| crystal | symmetry | case | functional | remark | result |
|---|---|---|---|---|---|
| TaNbO5 | Amm2 | - | DFT-PBE | - | mean bond length at the Nb site for 6-fold coordination 2.012 Å |
| tetragonal CuPbO₂ | P4mm | 2D sheet, thickness of 2 layers | DFT (LDA) | doubtful | WF 6.05 eV |
| Hf9Zr | P-6m2 | neutral Zr vacancy, 40-atom cell, Zr-rich | PET-OMat-S (machine-learned potential) | - | E_f 2.24 eV |
| monoclinic GeSi₂O₆ | C2 | Ga at the Si position, substitution level 1/8 | DFT (LDA) | doubtful: it includes the strain energy of another functional's geometry | substitution energy 5.92 eV |